Computed values

Task: estimate the DFT (r2SCAN) result for hafnium sesquioxide (Hf2O3) in P-4m2, No. 115.
Answer: phonon-limited resistivity at 300 K 116.4 μΩ cm

Q: What does DFT (r2SCAN) give for HfTi3Ir4GeSb3 in P-4m2, No. 115?
A: The phonon-limited resistivity at 300 K is 207.3 μΩ cm.

Q: What does DFT (r2SCAN) give for Sc3P2S in P-3m1, No. 164?
A: The phonon-limited resistivity at 300 K is 15.3 μΩ cm.

Q: What does DFT (r2SCAN) give for LiCuAl4 in P4/mmm, No. 123?
A: The phonon-limited resistivity at 300 K is 10.0 μΩ cm.

Q: What does DFT (r2SCAN) give for HoVB4 in P6/mmm, No. 191?
A: The phonon-limited resistivity at 300 K is 11.2 μΩ cm.

Task: estimate the DFT (r2SCAN) result for CaNi2Cu2Al in Cmmm, No. 65.
Answer: phonon-limited resistivity at 300 K 10.8 μΩ cm

Q: What does DFT (r2SCAN) give for PrCu2Ga3 in P6/mmm, No. 191?
A: The phonon-limited resistivity at 300 K is 17.9 μΩ cm.

Q: What does DFT (PBEsol) give for CuBe4Al in F-43m, No. 216?
A: The phonon-limited resistivity at 300 K is 9.8 μΩ cm.

Q: What does DFT (r2SCAN) give for Ni2ZrAl in Fm-3m?
A: The phonon-limited resistivity at 300 K is 57.6 μΩ cm.

Task: estimate the DFT (r2SCAN) result for HfNbBi2 in P4mm, No. 99.
Answer: phonon-limited resistivity at 300 K 16.0 μΩ cm

Task: estimate the DFT (PBEsol) result for Cr2AlB2 MAB phase.
Answer: phonon-limited resistivity at 300 K 9.4 μΩ cm

Task: estimate the DFT (r2SCAN) result for Zr2CN in P4/mmm, No. 123.
Answer: phonon-limited resistivity at 300 K 14.2 μΩ cm

Q: What does DFT (r2SCAN) give for Co2Sn5 in C2/c, No. 15?
A: The phonon-limited resistivity at 300 K is 48.5 μΩ cm.

Q: What does DFT (PBEsol) give for K2Mo3ReO12 in R-3m, No. 166?
A: The phonon-limited resistivity at 300 K is 11.7 μΩ cm.

Task: estimate the DFT (r2SCAN) result for Sc3Hf2WOs6 in P-3m1.
Answer: phonon-limited resistivity at 300 K 4.6 μΩ cm

Q: What does DFT (r2SCAN) give for W13Mo3 in Amm2?
A: The phonon-limited resistivity at 300 K is 6.4 μΩ cm.

Task: estimate the DFT (r2SCAN) result for ScHfN2 in I4_1/amd, No. 141.
Answer: phonon-limited resistivity at 300 K 11.1 μΩ cm

Task: estimate the DFT (r2SCAN) result for PrAuAl in Pnma, No. 62.
Answer: phonon-limited resistivity at 300 K 87.4 μΩ cm

Task: estimate the DFT (r2SCAN) result for Mg2HfIr2Ag in P-3m1, No. 164.
Answer: phonon-limited resistivity at 300 K 18.2 μΩ cm

Task: estimate the DFT (r2SCAN) result for MgNi3B2 in P6_222, No. 180.
Answer: phonon-limited resistivity at 300 K 33.6 μΩ cm

Q: What does DFT (r2SCAN) give for ScTiB4 in P6/mmm, No. 191?
A: The phonon-limited resistivity at 300 K is 7.1 μΩ cm.

Q: What does DFT (r2SCAN) give for MgAg4 in I4/m?
A: The phonon-limited resistivity at 300 K is 2.9 μΩ cm.

Task: estimate the DFT (r2SCAN) result for TaNb3C4 in Cmmm, No. 65.
Answer: phonon-limited resistivity at 300 K 24.3 μΩ cm

Task: estimate the DFT (r2SCAN) result for HfTi3OsIr3Sb4 in R3m, No. 160.
Answer: phonon-limited resistivity at 300 K 72.5 μΩ cm

Q: What does DFT (r2SCAN) give for Hf3B2C2 in R-3m, No. 166?
A: The phonon-limited resistivity at 300 K is 13.7 μΩ cm.

Q: What does DFT (r2SCAN) give for TiBeB in P63/mmc?
A: The phonon-limited resistivity at 300 K is 14.0 μΩ cm.

Task: estimate the DFT (PBEsol) result for HoAlB4 in Cmmm, No. 65.
Answer: phonon-limited resistivity at 300 K 10.9 μΩ cm

Q: What does DFT (PBEsol) give for Ti5Cd2C3 in R-3m, No. 166?
A: The phonon-limited resistivity at 300 K is 18.3 μΩ cm.

Task: estimate the DFT (PBEsol) result for ScPtZn in Cmcm, No. 63.
Answer: phonon-limited resistivity at 300 K 14.2 μΩ cm

Q: What does DFT (r2SCAN) give for Mg2HfB6 in P6/mmm, No. 191?
A: The phonon-limited resistivity at 300 K is 10.6 μΩ cm.

Task: estimate the DFT (r2SCAN) result for LiNiGe in P4/nmm, No. 129.
Answer: phonon-limited resistivity at 300 K 19.6 μΩ cm

Task: estimate the DFT (r2SCAN) result for Y3GeSe2 in Immm, No. 71.
Answer: phonon-limited resistivity at 300 K 20.1 μΩ cm